{"formula": "clean RuAl(110) surface", "case": "surface Al atom (bonded to 6 Ru and 3 Al, and to F of the adsorbate; level with the adsorbate-free surface's top heavy atom) beside reacted SiF4 (split into F3Si (on Ru) and F (on Al and Ru)), surface concentration Γ = 1.00 nm⁻²", "xc": "r2SCAN ΔSCF on r2SCAN+rVV10 geometries", "remark": "its lab check passed, but had no case like this; its calibration, in a metal, may not carry over; other products may be lower", "Al 2p3/2 binding energy (referenced to the Fermi level, calibrated to one measured line) [eV]": 72.40}
{"formula": "a-Si3N4 with 4.3 NH2/nm² and 4.3 NH/nm²", "case": "reaction Mo(CO)6 → MoC6O6(NH2)* (in which the surface's Si-N bond parts, with what it took from the surface in brackets) at a full inhibitor layer of benzenethiol (bound by PhSH + NH2* → C6H5S* + NH3; 3.4 per nm²), 1.16 nm² supercell", "xc": "optB88-vdW//r2SCAN+rVV10", "remark": "not checked against measurements; its edge-sharing tetrahedra may be unusually reactive; one patch of a glass that a learned potential made; the slab has a lower form", "apparent activation energy relative to the separated reactants [eV]": 2.41, "activation barrier from the adsorbed state [eV]": 2.99, "TS energy on the inhibited surface relative to that on the uninhibited surface, each at its best site [eV]": 1.50, "reaction energy from the separated reactants to the adsorbed products [eV]": 0.73}
{"formula": "amorphous Al2O3 with 7.2 OH per nm²", "case": "F atom (bonded to Al of the surface) of reacted XeF2 (split into Xe (with no bond to the surface) and 2 × F (on Al)), coverage 0.90 per nm²", "xc": "HSE06 ΔSCF on r2SCAN+rVV10 geometries", "remark": "not checked against measurements; one small patch, and a learned potential made the glass; the surface is metastable, as it has a lower form; other products may be lower", "F 1s binding energy minus that of F bonded to Xe in gaseous XeF2 [eV]": -1.43}
{"formula": "Al", "sg": "Fm-3m", "case": "in uniaxial strain normal to (110), lateral lattice held", "xc": "RPBE", "remark": "past the first instability in r2SCAN", "true tensile stress at 54% strain [GPa]": 10.4, "true tensile stress at 57% strain [GPa]": 10.4, "true tensile stress at 60% strain [GPa]": 10.3, "true tensile stress at 63% strain [GPa]": 10.3, "true tensile stress at 66% strain [GPa]": 10.2, "true tensile stress at 69% strain [GPa]": 10.1}
{"formula": "heavily doped Ge (Fd-3m) with P substituting for 1.56% of the host atoms (6.8×10²⁰ cm⁻³)", "case": "periodic arrangement of neutral dopant atoms, undoped bulk r2SCAN cell dimensions, without spin-orbit coupling, E_CBM evaluated at L", "xc": "TASK on r2SCAN geometries", "remark": "the same calculation in HSE06 missed its lab check; the band edge that is followed isn't the host's outermost in this method", "calculated Δ(EC − EV) on doping for the host-like band edges [eV]": -0.034}
{"formula": "hydroxylated h-La2O3(0001) with 10.0 OH nm⁻²", "case": "aniline adsorbed, 1.20 nm² supercell", "xc": "transition-state theory on rev-vdW-DF2//r2SCAN+rVV10", "remark": "not checked against measurements; includes a rearrangement of the surface; the slab has a lower form; the surface has many forms, and lower ones may exist", "Arrhenius Ea for molecular desorption at 250 °C [eV]": 0.81, "log10 of the rate coefficient for molecular desorption in s⁻¹ at 150 °C": 8.1, "log10 of the rate coefficient for molecular desorption in s⁻¹ at 250 °C": 10.0, "log10 of the rate coefficient for molecular desorption in s⁻¹ at 350 °C": 11.2, "log10 of the rate coefficient for molecular desorption in s⁻¹ at 450 °C": 12.1}
{"formula": "interstitial O2 in an amorphous In–Ga–Zn oxide with atomic ratio In:Ga:Zn = 5:1:3", "case": "void-edge site that at charge 0 holds end-on triplet O2, distal O not bonded to a metal, proximal O 2.59 Å from In, EF at the conduction band bottom, measured against gas-phase O2", "xc": "HISS", "remark": "a learned potential made the glass; not checked against measurements, and a related check on crystals missed; without dispersion; one site in one model", "formation energy of the defect in the 0 charge state [eV]": 0.48, "formation energy of the defect in the -1 charge state [eV]": -0.39, "formation energy of the defect in the -2 charge state [eV]": -0.72}
{"formula": "amorphous InGaZnO4 (cooled at 3 K/ps)", "case": "Ga atom (bonded to 4 O; 2.70 Å from the defect) at interstitial H (charge +1; as a hydroxyl; nearest metals In at 2.6 Å, Zn at 2.6 Å, In at 2.6 Å, Ga at 2.7 Å and Zn at 2.9 Å)", "xc": "HSE06 on r2SCAN geometries", "remark": "such values missed their lab check; a learned potential made the glass; includes a lasting rearrangement of the glass", "quadrupole interaction constant C_Q of the ⁷¹Ga nucleus [MHz]": 17.2}
{"formula": "HfO2:Ce (Pca2₁, Ce on 6.25% of cation sites)", "case": "uniform switching with polar-spacer interchange, (001) film, ε_biax = +2%, one quasirandom Hf30Ce2O64 cell", "xc": "r2SCAN+rVV10", "average anion displacement during polarization switching, measured against the cations [angstrom]": 0.518, "effective charge per anion over the polarisation reversal path [e]": -1.85}
{"formula": "(21-33) twin boundary in AlB2-type TiB2", "xc": "GGA-PBEsol", "remark": "not checked against measurements", "excess energy of the grain boundary per unit area [J m-2]": 3.745}
{"formula": "entrance-channel complex of the gas-phase RuOF4 + N2H4 → RuO(NH2NH)F3 + HF protolysis", "case": "singlet spin state", "xc": "ωB97M-V//ωB97X-D3(BJ)", "remark": "not checked against measurements; spin-contaminated", "H − H(separated reactants) at 298 K [kJ mol⁻¹]": -105.4}
{"formula": "amorphous InGaZnO_x (In/Ga/Zn molar ratio 1/2/1)", "case": "O atom (bonded to 1 In, 1 Ga and 1 Zn at 1.81 to 2.08 Å), no defects, quench #1", "xc": "r²SCAN", "remark": "such values missed their lab check; a learned potential made the glass", "¹⁷O quadrupolar coupling constant C_Q [MHz]": 4.96, "quadrupolar asymmetry parameter ηQ": 0.40}
{"formula": "surface reaction cyclo[CH(O)CH2CH2CHCHCH](ads) → chd(ads) + O(ads) on W(110)", "case": "chd: 1,3-cyclohexadiene", "xc": "optB88-vdW//rev-vdW-DF2", "remark": "not checked against measurements", "reaction energy with each species adsorbed separately [eV]": -1.36}
{"formula": "4H-carborundum", "sg": "No. 186", "case": "point defect Fe_Si, 4H polytype, charge +1, spin 3/2, on the hexagonal site of Si, about C3v symmetry, nucleus: C with 4 Si at 1.88 to 1.90 Å, 4.77 Å from the atom with the most spin, mean of 3 alike", "xc": "r2SCAN on HSE06 geometries", "remark": "the ground state is unsure", "integrated spin magnetization in the atom's Voronoi volume [electrons]": 0.001}
{"formula": "low-cristobalite SiO2(101) (OCH3 coverage: 4.9 nm⁻²)", "case": "band of the Si-O stretch of O bonded to C and Si (mixed with the motion of the slab's own bonds; O-C stretch of CH3 bonded to O; 8 modes per cell), cell area 1.6 nm²", "xc": "rev-vdW-DF2", "bond length averaged over the stretching bonds [angstrom]": 1.632}
{"formula": "NEt3 adsorbed on Si(100)-(2×1), with one H on each dimer atom", "case": "coverage 0.85 per nm², intact", "xc": "r2SCAN+rVV10", "remark": "not checked against measurements", "electronic adsorption energy ΔE_ads, exothermic negative [eV]": -0.38}
{"formula": "amorphous InGaZnO_x (In/Ga/Zn molar ratio 10/1/1)", "case": "O atom (bonded to 3 In; 2.59 Å from the defect) at an O vacancy (charge 0; the missing O was bonded to 3 In; nearest metals In at 1.8 Å, In at 1.8 Å, In at 3.0 Å, In at 3.2 Å and In at 3.5 Å)", "xc": "r²SCAN", "remark": "such values missed their lab check; a learned potential made the glass", "¹⁷O quadrupolar coupling constant C_Q [MHz]": 2.86, "quadrupolar asymmetry parameter ηQ": 0.89}
{"formula": "Ga(OH)2(H2O)-PH2 + Br2 reaction in water (Ga–P bond oxidation, cluster model of GaP)", "case": "with 3 extra water molecules treated explicitly, 1 mol L⁻¹ etchant, oxidation via a multistep mechanism", "xc": "r2SCAN-D4/SMD//B3LYP-D4", "remark": "this method missed its lab check; no saddle was found, so a constrained structure stands in for it; includes the metal's uptake of water; the metal may hold too few waters", "G_rel(TS2) at 25 °C (P–Br bond making, isolated reactants = 0) [kJ mol⁻¹]": -144.7}
{"formula": "amorphous InGaZnO_x (In/Ga/Zn molar ratio 1/3/6)", "case": "O atom (bonded to 1 In, 1 Ga and 2 Zn; 3.71 Å from the defect) at interstitial H (charge +1; as a hydroxyl; nearest metals Zn at 2.4 Å, Zn at 2.5 Å, Zn at 2.7 Å, Ga at 2.9 Å and In at 2.9 Å)", "xc": "HSE06 on r2SCAN geometries", "remark": "such values missed their lab check; a learned potential made the glass", "¹⁷O quadrupolar coupling constant C_Q [MHz]": 2.71}
{"formula": "gaseous As4⁻", "case": "doublet, anion of: tetraarsenic", "xc": "ωB97X-D3(BJ)", "shortest arsenic–arsenic bond length [angstrom]": 2.369, "length of the longest arsenic–arsenic bond [angstrom]": 2.968}
{"formula": "Al on Ti's site in a stack of amorphous HfO2 between TiN(001) electrodes", "case": "in the electrode's outer plane at interface 1, at a site bonded to 5 N + 1 O, 8.6×10¹³ per cm²", "xc": "HSE", "remark": "one site in one model", "qB(Al), the net Bader charge [e]": 2.54}
{"formula": "nickel monosilicide (NiSi)", "sg": "No. 62", "case": "point defect S_i", "xc": "GGA-PBEsol", "remark": "not checked against measurements; a host atom left its site as it relaxed", "formation energy relative to the most stable S site in the extreme Ni-rich limit, where a native defect has zero formation energy [eV]": 3.40, "formation energy relative to the most stable S site in the extreme Si-rich limit, where a native defect has zero formation energy [eV]": 1.84, "formation energy above that of the most favorable S site, for chemical potentials at the middle of their allowed range [eV]": 2.36}
{"formula": "adsorbate-free Ru(0001)", "case": "N atom (in C2H6N; bonded to 2 C, and to 2 Ru of the surface; one of 2 alike) of the adsorbed product of the step Ti(NMe2)3* → Ti(NMe2)2* + NMe2* (earlier: Ti(NMe2)4 dissociates at its bond to NMe2), surface concentration Γ = 0.99 nm⁻²", "xc": "PBEsol ΔSCF on r2SCAN+rVV10 geometries", "remark": "not checked against measurements; the product may have lower forms", "N 1s BE shift vs. N bonded to 2 C and Ti in Ti(NMe2)4(g) (adsorbate-free surface WF added) [eV]": 0.90}
{"formula": "one Sb atom on free-standing monolayer 1T-TiS2 with one S vacancy in the upper face", "xc": "rev-vdW-DF2 on r2SCAN+rVV10 geometries", "remark": "not checked against measurements", "penetration barrier from above, relative to the landing site [eV]": 2.86, "crossing barrier from the lower face to the upper face, with the landed adatom as initial state [eV]": 2.13}
{"formula": "gas-phase reaction Cu(OiPr) → Cu(OH) + propene", "xc": "CCSD(T)//PBE0-D3(BJ)", "remark": "not checked against measurements; a large T1 diagnostic", "heat of reaction at 298 K (ΔH, negative if exothermic) [kJ mol⁻¹]": 64.3}
{"formula": "a-InGaO (In:Ga = 3:1)", "case": "Ga atom (with a share of the trapped electrons; neighbours O at 1.83, 1.91 and 1.93 Å; nearest metal In at 2.75 Å; 2.83 Å from the defect) at interstitial H (charge -1; as a hydroxyl; nearest metals In at 2.6 Å, Ga at 2.8 Å, Ga at 2.8 Å, In at 2.9 Å and Ga at 3.0 Å)", "xc": "r2SCAN ΔSCF", "remark": "not checked against measurements; a learned potential made the glass; it may ionize in a larger cell; metals trap two of the electrons, and in HSE06 such forms are almost never as stable as charge +1; without the cell's charged background, about 0.2 eV higher per unit of positive charge", "Ga 2p binding energy relative to the average for gallium in the defect-free film [eV]": -0.60}
{"formula": "an O vacancy with 2 La in place of 2 Hf beside it near the interface of amorphous HfO2 on amorphous InGa3Zn2O8", "case": "0.2 Å into the amorphous HfO2 from interface 1", "xc": "HSE", "remark": "one site in one model; shallow levels aren't counted; includes a wider rearrangement of the stack", "charge state stable throughout the band gap of amorphous InGa3Zn2O8 [e]": 0.00}
{"formula": "HCOOH* → CHOH* + O* on Mo(110) precovered with 7.1 F/nm²", "case": "surface cell area 1.12 nm²", "xc": "harmonic transition-state theory on r2SCAN+rVV10//rev-vdW-DF2", "remark": "the same calculation in rev-vdW-DF2 missed its lab check on clean surfaces' barriers; the barrier may be too high, as the path starts above the reactants' lowest state; the layer rearranges into a higher form than its reference, and a lower one may exist; any barrier to entering the layer is left out", "log10 of the reactive sticking probability at 300 °C, assuming no blocking by the layer": 0.0}
{"formula": "the aqueous reaction Si(NH2)4 + H2O → NH3 + Si(OH)(NH2)3", "case": "undissociated molecules at 1 mol/L in pure water, no explicit solvent", "xc": "LC-ωPBE-D3(BJ)/SMD//B3LYP-D4", "remark": "checked against only a few measurements", "Gibbs free energy of reaction at 25 °C [kJ mol⁻¹]": -48.7}
{"formula": "Ni(CH3NC(CH3)NCH2) surface species on the (111) facet of Ni", "xc": "RPBE//rev-vdW-DF2", "remark": "the same calculation in rev-vdW-DF2 missed its lab check", "reaction energy to form it from solid nickel and gaseous CH4, NH3 and H2 [eV]": 6.43}
{"formula": "gas-phase reaction HfCl2(NH2)2 → HfCl(NH2)2 + Cl", "xc": "ωB97M(2)//PBE0-D3(BJ)", "remark": "not checked against measurements", "bond dissociation energy at 298 K (as an enthalpy) [kJ mol⁻¹]": 517.3}
{"formula": "fourth transition state in the aqueous cleavage of the Ge-O bond of GeF3-OSiH3 (a cluster model of SiGe's oxide) by HF with H3O⁺", "case": "3 further explicit waters, etchant at 1 mol/L, its parts already together, associative path; at this point: Ge-O breaks", "xc": "B3LYP-D4/C-PCM", "remark": "the vibrations don't confirm a saddle", "distance between the central Ge and the leaving O [angstrom]": 3.182, "imaginary frequency magnitude [cm⁻¹]": 28}